Relaxed structures from a DFT study of interstitial H near the interface of amorphous Al2O3 on SnO(001)

They can include metastable forms and reference structures, such as a clean host or a free molecule. Learned potentials proposed many of the starting structures, and made any amorphous part.

A periodic cell (Al100HO246Sn96, charge +1), relaxed in HSE06+D3(BJ):
443
Lattice="10.7281 10.7281 0 -10.7281 10.7281 0 0 0 28.4067" pbc="T T T"
Sn -0.725 15.446 1.624
Sn 1.76 2.022 1.718
Sn 4.581 4.599 1.676
Sn -0.743 4.687 1.668
Sn -3.56 7.291 1.669
Sn 7.162 7.308 1.664
Sn -1.03 10.05 1.654
Sn 9.696 10.077 1.679
Sn -3.641 12.608 1.662
Sn 7.116 12.62 1.701
Sn 1.794 12.749 1.698
Sn 4.593 15.32 1.681
Sn 1.845 7.449 1.851
Sn -6.436 9.958 1.875
Sn 4.298 9.96 1.876
Sn 1.845 18.183 1.853
O -2.131 14.023 2.605
O -2.136 3.294 2.701
O 0.301 0.738 2.814
O -2.083 5.979 2.822
O 3.276 6.034 2.777
O -5.02 8.559 2.817
O 5.704 8.563 2.824
O 0.345 8.798 2.832
O 0.3 11.472 2.777
O -2.073 16.713 2.791
O 3.279 16.759 2.772
O 0.341 19.527 2.841
O 3.227 3.345 2.89
O -4.766 5.884 2.875
O 0.613 6.117 2.921
O -2.325 8.662 2.874
O 8.393 8.668 2.883
O -5.084 11.242 2.893
O 5.654 11.247 2.892
O -4.821 13.922 2.923
O 5.91 13.927 2.947
O 3.236 14.064 2.892
O 0.537 14.151 2.934
O -4.763 16.613 2.869
O 0.618 16.853 2.925
O 0.533 3.419 2.974
O -7.769 11.396 2.973
O -2.404 11.365 2.96
O 2.963 11.393 2.972
O 8.329 11.361 2.998
O -7.705 8.685 3.184
O 3.022 8.684 3.182
Sn -0.938 12.766 3.885
Sn -3.416 15.302 3.923
Sn -0.936 2.026 3.996
Sn -3.431 4.584 3.964
Sn 1.91 4.698 4.021
Sn -6.19 7.238 4.045
Sn 4.532 7.243 4.045
Sn -0.895 7.371 3.988
Sn -3.673 9.95 4.014
Sn 7.053 9.958 4.031
Sn -6.284 12.691 4.041
Sn 1.921 15.426 4.008
Sn -0.902 18.104 3.979
Sn -9.125 10.113 4.081
Sn 1.605 10.111 4.076
Sn 4.459 12.687 4.055
H -1.465 13.236 6.253
Sn 1.784 1.944 6.535
Sn -0.753 4.586 6.522
Sn -3.531 7.205 6.528
Sn 7.174 7.214 6.525
Sn 1.823 7.319 6.521
Sn -1.017 9.935 6.538
Sn 4.369 9.94 6.526
Sn 9.741 9.956 6.529
Sn -3.789 12.408 6.482
Sn 7.157 12.569 6.533
Sn 1.812 12.711 6.539
Sn -6.124 15.301 6.528
Sn 4.62 15.292 6.532
Sn -0.594 15.527 6.469
Sn -6.396 9.902 6.571
Sn 1.859 18.085 6.561
O -1.869 13.663 7.042
O 0.334 0.625 7.601
O -2.109 3.183 7.581
O 3.271 5.961 7.59
O -4.982 8.535 7.606
O 5.738 8.542 7.582
O 0.374 8.666 7.636
O 0.319 11.366 7.624
O 3.284 16.683 7.608
O -4.763 5.856 7.743
O -2.086 5.871 7.659
O 0.6 5.982 7.707
O -2.293 8.54 7.735
O 8.42 8.503 7.72
O -5.1 11.2 7.716
O -2.425 11.214 7.748
O 5.702 11.218 7.662
O -7.739 11.328 7.74
O 3.011 11.321 7.697
O -4.694 13.891 7.736
O 5.935 13.9 7.739
O -7.436 14.004 7.655
O 3.259 13.994 7.661
O 0.587 14.108 7.748
O -2.072 16.494 7.676
O 0.364 19.414 7.667
O 0.577 3.297 7.763
O -7.664 8.639 7.831
O 3.064 8.637 7.774
O 8.383 11.22 7.761
O -4.784 16.605 7.796
O 0.627 16.781 7.761
Sn -0.912 12.644 8.733
Sn -0.892 1.898 8.807
Sn -3.424 4.515 8.812
Sn 1.934 4.633 8.806
Sn -6.189 7.221 8.831
Sn -0.844 7.253 8.816
Sn 4.477 7.279 8.818
Sn 7.048 9.874 8.814
Sn -9.064 10.003 8.848
Sn 1.691 9.987 8.814
Sn 4.484 12.602 8.824
Sn 1.965 15.356 8.838
Sn -0.866 18.011 8.845
Sn -3.67 9.846 8.852
Sn -6.295 12.609 8.862
Sn -3.525 15.324 8.862
Sn 1.811 1.825 11.287
Sn -0.734 4.435 11.256
Sn -3.565 7.169 11.324
Sn 1.934 7.239 11.292
Sn 7.157 7.158 11.345
Sn -0.998 9.916 11.316
Sn 9.74 9.919 11.305
Sn 7.156 12.502 11.346
Sn 1.805 12.56 11.285
Sn -6.025 15.228 11.335
Sn -0.719 15.17 11.271
Sn 4.685 15.228 11.305
Sn 1.937 17.968 11.317
Sn -6.353 9.87 11.4
Sn 4.376 9.868 11.365
Sn -3.585 12.491 11.368
O 0.327 0.534 12.344
O 3.352 5.874 12.348
O -7.417 13.906 12.334
O 3.293 13.892 12.331
O -2.089 3.11 12.36
O -2.018 5.795 12.369
O 0.668 5.891 12.422
O -4.959 8.504 12.436
O 5.766 8.496 12.417
O 0.368 8.558 12.376
O 0.32 11.264 12.35
O -2.088 13.834 12.357
O -2.023 16.518 12.381
O 0.664 16.619 12.443
O 3.343 16.603 12.367
O 0.361 19.287 12.395
O 0.6 3.186 12.501
O -4.699 5.803 12.536
O 8.368 11.134 12.54
O -5.039 11.177 12.522
O 3.001 11.241 12.503
O 5.693 11.172 12.484
O -7.727 11.25 12.541
O 0.597 13.914 12.515
O -2.274 8.442 12.574
O -7.657 8.554 12.649
O 3.071 8.55 12.623
O -2.365 11.133 12.555
O -4.768 13.86 12.59
O 5.957 13.853 12.564
O -4.698 16.53 12.572
O -2.294 19.154 12.571
Sn -0.802 7.147 13.363
Sn -0.81 17.877 13.374
Sn 2.009 4.497 13.524
Sn 2.014 15.219 13.538
Sn -0.845 1.845 13.631
Sn -3.389 4.451 13.636
Sn -0.848 12.574 13.639
Sn 4.464 12.567 13.65
Sn -6.192 7.159 13.699
Sn 4.522 7.171 13.694
Sn -3.673 9.827 13.675
Sn 7.049 9.834 13.654
Sn -9.051 9.931 13.676
Sn 1.685 9.928 13.656
Sn -6.271 12.575 13.679
Sn -3.374 15.172 13.659
O -0.226 4.566 15.643
O -0.226 15.295 15.645
Al -0.313 6.527 15.901
Al -0.313 17.256 15.907
O 1.519 6.268 16.076
O 1.519 16.997 16.078
O -7.645 8.813 16.416
O 3.081 8.814 16.417
Al 1.373 4.549 16.567
Al 1.374 15.278 16.569
O 0.104 8.208 16.664
O 0.105 18.937 16.668
O -1.777 6.062 16.922
O -1.778 16.79 16.925
O 2.583 3.472 17.011
Al 1.882 7.733 16.964
O 2.584 14.203 17.019
Al 1.883 18.461 16.966
Al -1.184 4.391 17.121
Al -1.184 15.119 17.123
O 0.551 1.623 17.319
O -1.843 10.779 17.313
O 8.884 10.779 17.314
O 0.551 12.354 17.319
O -2.087 2.982 17.595
Al -0.86 9.297 17.647
Al -6.864 9.792 17.589
Al 3.864 9.792 17.59
O -2.087 13.71 17.596
Al -0.86 20.025 17.649
O -4.909 14.772 17.676
O 5.819 14.772 17.677
Al -8.551 12.733 17.813
Al 2.177 12.735 17.815
Al -1.037 1.525 17.896
O -7.349 11.435 17.888
O 3.378 11.435 17.891
Al -1.037 12.253 17.896
O -2.419 8.545 17.966
O 8.309 8.545 17.968
O -5.077 9.413 17.977
O 5.651 9.413 17.977
O 0.291 4.725 18.073
O 0.291 15.454 18.075
Al -3.395 10.221 18.19
Al 7.333 10.222 18.191
Al -2.369 6.855 18.384
Al -3.763 13.713 18.39
Al 6.966 13.713 18.39
Al -2.369 17.583 18.387
O -6.364 6.703 18.49
O 4.364 6.702 18.49
O 1.725 7.12 18.657
O -4.018 11.969 18.704
O 6.71 11.969 18.705
O 1.725 17.848 18.658
O -3.972 6.641 18.905
O -3.972 17.369 18.907
Al -4.99 5.149 19.021
Al -5.191 7.91 18.974
Al 5.536 7.91 18.974
Al -4.991 15.878 19.021
O -7.681 9.328 19.101
O 3.049 9.328 19.103
O -0.025 9.439 19.213
O -0.026 20.168 19.215
Al 0.497 5.937 19.383
Al 0.497 16.666 19.385
O -1.148 1.241 19.612
O -1.271 6.206 19.591
O -1.146 11.969 19.612
O -1.271 16.935 19.593
Al 3.234 6.179 19.697
O -8.524 12.686 19.672
O 2.203 12.685 19.675
Al 3.234 16.907 19.697
O -3.653 4.089 19.812
Al -7.718 11.017 19.816
Al 3.01 11.017 19.818
O -3.653 14.817 19.812
Al 1.578 8.59 19.933
Al 1.578 19.319 19.933
O -3.054 10.123 19.971
O 7.673 10.123 19.972
O 1.892 5.033 20.194
O 1.891 15.762 20.196
O 4.562 5.158 20.425
O 4.562 15.887 20.424
Al -1.196 10.091 20.453
Al 9.531 10.091 20.454
Al -4.309 11.514 20.469
Al 6.419 11.514 20.47
O -6.171 11.33 20.645
O 4.556 11.33 20.646
O -5.049 8.403 20.699
O 5.678 8.403 20.699
Al 2.091 3.322 20.8
O 0.541 7.295 20.779
Al 2.091 14.05 20.802
O 0.541 18.024 20.78
O 2.989 7.372 21.033
O 2.989 18.101 21.033
Al -0.75 2.032 21.081
O -8.84 10.011 21.081
O 1.886 10.011 21.081
Al -0.75 12.76 21.081
O -1.798 8.482 21.309
O -1.798 19.21 21.31
Al -1.323 6.698 21.364
O -4.486 13.028 21.424
O 6.242 13.029 21.425
Al -1.323 17.426 21.366
Al -3.509 9.016 21.527
Al 7.218 9.016 21.527
O 0.563 3.075 21.577
Al -3.489 3.892 21.576
O 0.563 13.803 21.579
Al -3.489 14.62 21.576
O -1.887 3.159 21.82
O -0.672 11.138 21.832
O 10.057 11.138 21.832
O -7.173 13.908 21.793
O -1.887 13.888 21.82
O 3.555 13.909 21.793
O -2.867 5.815 21.899
Al -6.273 7.931 21.905
Al 4.455 7.931 21.905
O -2.867 16.544 21.899
Al -6.111 12.537 21.957
Al 4.617 12.537 21.957
Al 1.48 6.439 22.07
O -3.887 10.686 22.099
O 6.84 10.687 22.099
Al 1.48 17.168 22.07
Al 4.333 4.852 22.213
Al 4.333 15.581 22.213
O -0.154 5.601 22.337
O -0.154 16.329 22.338
O -5.748 6.499 22.72
O 4.98 6.499 22.72
Al -8.639 9.488 22.733
Al 2.089 9.487 22.734
Al -0.627 3.92 22.905
O 2.623 5.298 22.891
Al -0.627 14.648 22.905
O 2.623 16.027 22.891
O -6.879 9.223 22.953
O 3.848 9.222 22.953
O -4.726 15.057 22.999
O 6.002 15.058 23
Al -4.01 6.357 23.13
O -3.839 8.247 23.085
O 6.888 8.247 23.085
Al -4.01 17.085 23.129
O 1.488 7.855 23.221
O 1.488 18.583 23.222
Al -0.238 0.582 23.546
Al -0.238 11.31 23.545
O -6.345 11.815 23.542
O 4.382 11.814 23.543
Al -3.361 11.348 23.605
Al 7.367 11.349 23.605
O -9.376 10.618 23.828
O 1.351 10.617 23.828
O -0.24 2.307 23.902
O -0.242 13.034 23.903
O -1.801 10.69 24.106
O 8.927 10.691 24.106
O -3.448 13.003 24.118
O 7.28 13.004 24.118
O -1.615 4.408 24.325
Al -6.068 9.988 24.336
Al 4.66 9.988 24.336
O -1.615 15.136 24.326
Al 2.65 4.83 24.616
O -6.742 14.403 24.634
O 3.986 14.404 24.635
Al 2.65 15.559 24.616
Al -4.877 14.083 24.662
Al 5.851 14.084 24.662
O -3.596 6.637 24.832
O -4.326 10.403 24.813
O 6.402 10.404 24.813
O -3.595 17.365 24.832
Al 1.447 7.447 24.924
Al -3.807 8.444 24.886
Al 6.921 8.445 24.886
Al 1.447 18.176 24.924
Al -7.006 12.564 25.074
Al 3.722 12.564 25.074
O 1.067 4.304 25.184
O -5.601 8.418 25.248
O 5.127 8.418 25.248
O 1.067 15.032 25.184
Al -2.349 3.001 25.4
O 2.887 6.439 25.399
O -0.056 6.722 25.448
Al -2.348 13.729 25.399
O 2.886 17.167 25.399
O -0.056 17.45 25.449
Al 0.479 2.553 25.541
Al 0.479 13.28 25.541
O -7.141 10.618 25.606
O 3.588 10.618 25.607
Al -0.644 5.03 25.678
O -8.647 12.564 25.675
O 2.081 12.563 25.675
Al -0.644 15.758 25.679
O 1.422 8.914 25.796
Al -9.059 10.733 25.779
Al 1.669 10.732 25.779
O 1.421 19.643 25.796
O -0.055 0.585 25.93
O -3.757 4.033 25.882
Al -1.657 10.601 25.886
Al 9.071 10.602 25.886
O -0.055 11.312 25.933
O -5.448 12.769 25.872
O 5.279 12.77 25.872
O -3.756 14.76 25.881
O -2.261 8.861 26.007
O 8.466 8.861 26.006
Al -3.67 5.717 26.329
Al -6.413 7.212 26.283
Al 4.316 7.211 26.282
Al -3.67 16.444 26.327
O -0.883 3.323 26.425
Al -4.429 11.472 26.411
Al 6.3 11.473 26.411
O -2.725 11.903 26.419
O 8.003 11.904 26.419
O -0.883 14.051 26.426
Al -1.134 7.553 26.647
Al -1.134 18.282 26.648
O -1.961 5.98 26.838
O -1.962 16.708 26.839
O -5.185 6.233 26.98
O 5.543 6.231 26.98
Al -6.863 9.994 27.349
Al 3.867 9.994 27.35
O -7.317 8.241 27.417
O 3.413 8.241 27.417
Al 1.594 8.693 27.578
O -5.236 10.522 27.579
O 5.493 10.526 27.581
Al 1.591 19.424 27.579
O -8.606 10.411 27.668
O 2.123 10.41 27.67
O -0.048 8.144 27.871
O -0.05 18.874 27.871

A periodic cell (Al100HO246Sn96, net moment 1 μB), relaxed in HSE06+D3(BJ):
443
Lattice="10.7281 10.7281 0 -10.7281 10.7281 0 0 0 28.4067" pbc="T T T"
Sn -0.673 15.444 1.606
Sn 4.605 4.622 1.71
Sn -0.723 4.71 1.686
Sn -3.543 7.351 1.684
Sn 7.173 7.369 1.661
Sn -1.008 10.088 1.694
Sn 9.719 10.098 1.699
Sn -3.606 12.654 1.674
Sn 1.801 12.747 1.736
Sn 7.131 12.668 1.711
Sn 4.591 15.346 1.7
Sn 1.795 2.025 1.756
Sn 1.856 7.45 1.871
Sn -6.422 10.001 1.897
Sn 4.31 9.983 1.896
Sn 1.861 18.187 1.86
O -2.092 14.05 2.598
O -2.119 3.338 2.731
O -2.047 16.761 2.706
O 0.325 0.734 2.84
O -2.074 6.022 2.814
O 3.295 6.037 2.807
O -5.005 8.618 2.838
O 0.363 8.796 2.847
O 0.325 11.468 2.826
O 3.282 16.771 2.798
O 0.358 19.52 2.846
O 3.267 3.354 2.923
O -4.76 5.937 2.862
O 0.624 6.114 2.93
O 5.712 8.611 2.858
O -2.311 8.705 2.91
O 8.405 8.707 2.899
O -5.067 11.303 2.886
O 5.676 11.295 2.874
O 3.245 14.072 2.915
O 0.557 14.152 2.945
O -4.722 16.664 2.871
O 0.628 16.843 2.909
O 0.561 3.413 2.977
O -7.742 11.408 3.023
O -2.388 11.401 2.961
O 2.988 11.391 2.999
O 8.353 11.402 2.985
O -4.76 13.978 2.959
O 5.922 13.976 2.954
O -7.689 8.698 3.172
O 3.038 8.682 3.187
Sn -3.346 15.359 3.875
Sn -0.919 2.046 4.012
Sn -3.427 4.636 3.969
Sn -0.885 7.389 4.006
Sn -3.657 10.012 4.035
Sn 7.07 10.005 4.041
Sn -0.921 12.793 3.968
Sn 1.913 15.431 4.035
Sn -0.886 18.105 3.976
Sn 1.925 4.701 4.059
Sn -6.179 7.272 4.056
Sn 4.548 7.265 4.071
Sn -9.105 10.11 4.108
Sn 1.623 10.108 4.102
Sn -6.239 12.722 4.08
Sn 4.479 12.711 4.071
H -4.645 15.362 5.336
Sn -0.795 4.615 6.515
Sn -3.542 7.271 6.516
Sn 1.824 7.298 6.543
Sn 7.173 7.264 6.513
Sn -6.345 9.95 6.531
Sn 4.383 9.948 6.531
Sn -0.979 9.976 6.517
Sn 9.749 9.973 6.518
Sn -3.603 12.634 6.509
Sn 7.135 12.633 6.518
Sn 1.774 12.671 6.52
Sn -0.808 15.342 6.483
Sn 4.566 15.313 6.52
Sn 1.822 18.034 6.519
Sn 1.776 1.95 6.55
Sn 4.513 4.582 6.566
O 0.358 0.607 7.626
O -2.168 3.252 7.6
O -2.128 5.938 7.641
O -4.97 8.595 7.615
O 0.391 8.646 7.62
O 5.761 8.594 7.612
O -5.008 11.274 7.631
O 0.354 11.331 7.619
O 5.715 11.274 7.635
O -2.181 13.985 7.58
O 3.193 13.991 7.639
O -2.141 16.658 7.627
O 3.236 16.671 7.619
O 0.388 19.379 7.618
O 0.498 3.287 7.74
O 3.174 3.251 7.718
O -4.804 5.913 7.687
O 5.893 5.914 7.694
O 0.554 5.966 7.703
O 3.219 5.951 7.69
O -2.283 8.618 7.717
O 8.441 8.607 7.706
O -7.691 11.301 7.701
O -2.334 11.305 7.701
O 3.029 11.31 7.688
O 8.397 11.297 7.71
O -4.88 13.958 7.715
O 0.499 14.012 7.712
O 5.878 13.957 7.725
O 0.555 16.698 7.677
O -7.648 8.619 7.757
O 3.087 8.629 7.765
Sn -0.917 1.918 8.793
Sn -3.476 4.579 8.793
Sn 1.852 4.614 8.843
Sn -6.221 7.26 8.798
Sn -0.866 7.287 8.801
Sn 4.511 7.272 8.822
Sn -3.658 9.947 8.798
Sn 7.069 9.939 8.797
Sn -9.026 9.969 8.805
Sn 1.702 9.978 8.802
Sn -6.266 12.613 8.827
Sn 4.456 12.627 8.803
Sn -0.916 12.655 8.777
Sn -3.488 15.306 8.78
Sn 1.876 15.342 8.788
Sn -0.865 18.006 8.788
Sn -0.776 4.459 11.241
Sn -0.772 15.188 11.235
Sn 1.791 1.815 11.258
Sn -3.573 7.227 11.296
Sn 1.913 7.228 11.286
Sn 7.156 7.227 11.294
Sn -6.345 9.889 11.345
Sn -0.99 9.925 11.282
Sn 4.383 9.892 11.346
Sn 9.738 9.922 11.282
Sn 1.792 12.546 11.251
Sn -3.596 12.557 11.312
Sn 7.129 12.557 11.315
Sn -6.092 15.251 11.279
Sn 4.638 15.25 11.272
Sn 1.915 17.954 11.279
O 0.329 11.244 12.348
O -7.476 13.889 12.317
O 3.253 13.89 12.31
O -2.061 16.574 12.347
O 0.328 0.513 12.351
O -2.135 3.16 12.373
O -2.065 5.847 12.351
O 0.618 5.87 12.413
O 3.298 5.864 12.379
O 0.382 8.538 12.367
O -4.951 8.56 12.429
O 5.779 8.561 12.425
O -5.03 11.232 12.449
O -2.132 13.889 12.367
O 0.62 16.598 12.408
O 3.299 16.591 12.37
O 0.381 19.264 12.363
O 0.552 3.173 12.461
O -4.741 5.859 12.474
O -7.719 11.232 12.498
O -2.362 11.188 12.485
O 3.007 11.236 12.497
O 5.696 11.234 12.454
O 8.365 11.186 12.483
O -4.815 13.914 12.536
O 0.554 13.904 12.456
O 5.911 13.914 12.539
O -4.739 16.587 12.473
O -7.648 8.542 12.588
O -2.266 8.493 12.577
O 3.082 8.547 12.591
O 8.462 8.492 12.578
Sn -0.822 7.163 13.355
Sn -0.82 17.889 13.352
Sn 1.964 4.474 13.507
Sn 1.967 15.203 13.502
Sn -0.875 1.853 13.601
Sn -3.44 4.508 13.608
Sn -9.039 9.917 13.633
Sn -3.67 9.896 13.632
Sn 1.689 9.923 13.634
Sn 7.058 9.895 13.632
Sn -6.279 12.589 13.626
Sn -0.873 12.584 13.599
Sn 4.445 12.592 13.626
Sn -3.435 15.235 13.604
Sn -6.207 7.183 13.659
Sn 4.524 7.187 13.66
O -0.244 4.565 15.643
O -0.243 15.293 15.642
Al -0.326 6.525 15.89
Al -0.325 17.253 15.889
O 1.507 6.265 16.07
O 1.508 16.993 16.07
O -7.649 8.806 16.429
O 3.078 8.806 16.429
Al 1.366 4.543 16.548
Al 1.366 15.271 16.548
O 0.097 8.205 16.668
O 0.098 18.932 16.668
O -1.784 6.063 16.927
O -1.783 16.791 16.926
O 2.575 3.473 17.018
Al 1.872 7.727 16.959
O 2.575 14.2 17.016
Al 1.873 18.455 16.959
Al -1.19 4.393 17.125
Al -1.189 15.121 17.124
O 0.55 1.616 17.329
O -1.846 10.779 17.321
O 8.882 10.779 17.321
O 0.55 12.343 17.329
O -2.089 2.983 17.606
Al -0.862 9.297 17.649
Al -6.867 9.788 17.595
Al 3.861 9.787 17.595
O -2.089 13.711 17.605
Al -0.862 20.025 17.649
O -4.914 14.769 17.686
O 5.814 14.769 17.687
Al -8.553 12.733 17.817
Al 2.175 12.732 17.816
Al -1.039 1.524 17.902
O -7.353 11.43 17.898
O 3.375 11.43 17.898
Al -1.04 12.252 17.901
O -2.42 8.546 17.973
O 8.308 8.546 17.973
O -5.078 9.412 17.983
O 5.65 9.412 17.983
O 0.289 4.723 18.071
O 0.289 15.451 18.07
Al -3.396 10.22 18.195
Al 7.332 10.22 18.195
Al -2.369 6.855 18.389
Al -3.764 13.712 18.396
Al 6.964 13.712 18.397
Al -2.369 17.583 18.387
O -6.359 6.696 18.499
O 4.369 6.696 18.498
O 1.727 7.117 18.657
O -4.019 11.968 18.712
O 6.709 11.968 18.712
O 1.727 17.845 18.657
O -3.97 6.641 18.916
O -3.97 17.369 18.915
Al -4.992 5.15 19.027
Al -5.191 7.909 18.98
Al 5.537 7.909 18.979
Al -4.992 15.878 19.027
O -7.673 9.324 19.113
O 3.055 9.324 19.113
O -0.025 9.438 19.216
O -0.025 20.165 19.216
Al 0.498 5.933 19.379
Al 0.498 16.661 19.379
O -1.147 1.237 19.619
O -1.27 6.204 19.594
O -1.148 11.966 19.619
O -1.27 16.932 19.593
Al 3.233 6.176 19.7
O -8.524 12.684 19.679
O 2.204 12.684 19.679
Al 3.233 16.904 19.7
O -3.654 4.089 19.819
Al -7.717 11.015 19.82
Al 3.011 11.015 19.82
O -3.654 14.816 19.819
Al 1.578 8.588 19.934
Al 1.578 19.316 19.934
O -3.055 10.121 19.976
O 7.673 10.121 19.976
O 1.89 5.03 20.197
O 1.89 15.758 20.197
O 4.56 5.155 20.431
O 4.559 15.883 20.431
Al -1.195 10.089 20.456
Al 9.533 10.09 20.456
Al -4.31 11.511 20.475
Al 6.418 11.512 20.475
O -5.05 8.402 20.705
O 5.679 8.401 20.705
O -6.172 11.327 20.652
O 4.556 11.328 20.652
Al 2.092 3.32 20.805
O 0.542 7.292 20.781
Al 2.092 14.048 20.805
O 0.542 18.02 20.781
O 2.99 7.368 21.038
O 2.99 18.095 21.038
Al -0.748 2.027 21.088
O -8.843 10.007 21.085
O 1.886 10.008 21.085
Al -0.748 12.756 21.087
O -1.797 8.479 21.311
O -1.797 19.207 21.312
Al -1.32 6.695 21.366
O -4.487 13.026 21.43
O 6.241 13.026 21.431
Al -1.32 17.423 21.366
Al -3.508 9.013 21.531
Al 7.221 9.014 21.531
O 0.564 3.072 21.583
Al -3.489 3.889 21.582
O 0.564 13.8 21.584
Al -3.489 14.617 21.581
O -1.886 3.156 21.824
O -0.67 11.134 21.838
O 10.059 11.134 21.839
O -7.173 13.905 21.798
O -1.886 13.885 21.824
O 3.554 13.905 21.799
O -2.865 5.813 21.903
Al -6.273 7.928 21.91
Al 4.455 7.928 21.91
O -2.865 16.541 21.902
Al -6.111 12.534 21.964
Al 4.616 12.534 21.964
Al 1.481 6.437 22.073
O -3.886 10.684 22.104
O 6.841 10.684 22.104
Al 1.481 17.165 22.073
Al 4.333 4.85 22.218
Al 4.333 15.578 22.219
O -0.153 5.598 22.34
O -0.153 16.326 22.34
O -5.746 6.497 22.724
O 4.982 6.496 22.724
Al -8.638 9.483 22.738
Al 2.09 9.484 22.738
Al -0.626 3.917 22.909
O 2.624 5.296 22.895
Al -0.625 14.645 22.909
O 2.624 16.024 22.896
O -6.879 9.22 22.959
O 3.849 9.22 22.959
O -4.725 15.055 23.003
O 6.003 15.055 23.004
Al -4.008 6.355 23.134
O -3.835 8.243 23.089
O 6.892 8.244 23.089
Al -4.008 17.083 23.133
O 1.488 7.851 23.226
O 1.488 18.579 23.226
O -6.346 11.811 23.548
O 4.382 11.811 23.548
Al -0.236 0.576 23.554
Al -3.36 11.343 23.611
Al -0.236 11.304 23.553
Al 7.367 11.344 23.61
O -9.373 10.613 23.833
O 1.355 10.613 23.833
O -0.239 2.303 23.905
O -0.24 13.03 23.906
O -1.8 10.685 24.109
O 8.927 10.685 24.109
O -3.447 13 24.118
O 7.28 13 24.119
O -1.615 4.403 24.328
Al -6.069 9.982 24.347
Al 4.659 9.982 24.346
O -1.614 15.131 24.328
Al 2.651 4.827 24.621
O -6.741 14.4 24.639
O 3.987 14.4 24.639
Al 2.651 15.556 24.622
Al -4.876 14.079 24.666
Al 5.852 14.08 24.666
O -3.592 6.633 24.835
O -4.325 10.399 24.817
O 6.402 10.4 24.817
O -3.592 17.361 24.834
Al 1.447 7.444 24.929
Al -3.806 8.441 24.89
Al 6.923 8.441 24.889
Al 1.447 18.173 24.93
Al -7.004 12.557 25.082
Al 3.724 12.558 25.082
O 1.068 4.301 25.185
O -5.6 8.411 25.248
O 5.129 8.411 25.248
O 1.068 15.028 25.186
Al -2.348 2.995 25.404
O 2.887 6.435 25.403
O -0.057 6.718 25.447
Al -2.347 13.722 25.402
O 2.887 17.164 25.405
O -0.057 17.445 25.448
Al 0.481 2.549 25.544
Al 0.481 13.276 25.545
O -7.136 10.617 25.618
O 3.592 10.616 25.618
Al -0.645 5.027 25.682
O -8.646 12.56 25.68
O 2.082 12.56 25.68
Al -0.644 15.754 25.683
O 1.428 8.909 25.802
Al -9.055 10.726 25.791
Al 1.673 10.726 25.791
O 1.427 19.637 25.803
O -0.054 0.579 25.928
O -3.755 4.029 25.884
Al -1.655 10.595 25.89
Al 9.072 10.596 25.89
O -0.053 11.306 25.931
O -5.445 12.767 25.876
O 5.283 12.767 25.876
O -3.754 14.756 25.883
O -2.26 8.856 26.01
O 8.466 8.856 26.008
Al -3.669 5.712 26.332
Al -6.411 7.212 26.29
Al 4.316 7.21 26.288
Al -3.67 16.439 26.33
O -0.881 3.318 26.427
Al -4.425 11.47 26.416
Al 6.302 11.471 26.416
O -2.721 11.902 26.416
O 8.006 11.902 26.417
O -0.881 14.045 26.427
Al -1.133 7.548 26.653
Al -1.134 18.277 26.651
O -1.96 5.973 26.839
O -1.961 16.702 26.84
O -5.184 6.228 26.979
O 5.542 6.224 26.976
O -7.31 8.243 27.424
O 3.418 8.24 27.424
Al -6.86 9.998 27.375
Al 3.869 9.995 27.374
Al 1.597 8.686 27.591
O -5.226 10.515 27.579
O 5.5 10.52 27.583
Al 1.594 19.417 27.592
O -8.609 10.408 27.672
O 2.122 10.406 27.673
O -0.045 8.134 27.869
O -0.049 18.867 27.868
